{"compound": "rhombohedral Al4C3", "system": "[0001], [11-20] shear strain component = +2.25%", "method": "r2SCAN meta-GGA", "remark": "doubtful", "electron band mass [m0]": 0.36}
{"compound": "wurtzite ZnS", "space_group": "P63mc", "system": "started as wurtzite", "method": "DFT (PBEsol)", "static ε_r": 8.8, "experiment": "ZnS (phase not stated): static permittivity 8.3 (bulk value)"}
{"compound": "SrMnO3", "space_group": "R-3c", "system": "spins ferromagnetic", "method": "r2SCAN+SOC", "total magnetic moment per atom [μB per atom]": 0.60}
{"compound": "MgZnGaAl2", "space_group": "I4mm", "method": "PET-OMAD-S (machine-learned potential)", "softest optical mode frequency at q = 0 (negative if unstable) [1/cm]": 94.65}
{"compound": "La2Ir3CuZn4", "space_group": "P-4m2", "method": "r2SCAN meta-GGA", "theoretical electronic band gap [eV]": 0.00}
{"compound": "Sb4S3", "space_group": "#166", "system": "(0001) plane strained biaxially by -1%", "method": "r2SCAN+rVV10", "lattice strain Δd/d_0 of the (0001) planes [%]": 2.177}
{"compound": "C10H10Br2N2", "space_group": "#2", "system": "under an applied pressure of 1 GPa", "method": "HSE06+D3(BJ)", "atomic volume [Å^3/atom]": 10.9}
{"compound": "Ga4In3P6As", "space_group": "#160", "system": "(0001) plane strained biaxially by +1%", "method": "HSE06 hybrid DFT", "lattice parameter a [Å]": 4.056, "c [Å]": 68.79, "mass density [g/cm^3]": 4.494, "mean nearest-neighbour distance [Å]": 2.433, "shortest Ga–neighbor distance in the first coordination shell [Å]": 2.362, "maximum distance from Ga to its first-shell neighbors [Å]": 2.477}
{"compound": "MoMgN2", "space_group": "#186", "method": "WC", "remark": "doubtful: the gap is so narrow that the bands may be inverted", "m_h* (harmonic average over directions) [m0]": 0.684}
{"compound": "Zr4N3", "space_group": "#160", "system": "(0001) plane strained biaxially by -0.8%", "method": "MACE-MPA-0 (machine-learned potential)", "E(ε) − E(0) [meV atom⁻¹]": 2.029, "mean in-plane stress σ_∥ (positive = tensile) [GPa]": -2.901}
{"compound": "AuAg", "space_group": "R-3m", "method": "HSE06 hybrid DFT", "remark": "doubtful: it includes the strain energy of another functional's geometry", "total energy with respect to the P21/m structure [meV atom⁻¹]": 8.93}
{"compound": "SiH8", "space_group": "I-4m2", "method": "GLLB-SC", "remark": "doubtful", "electron band mass [m0]": 1.19}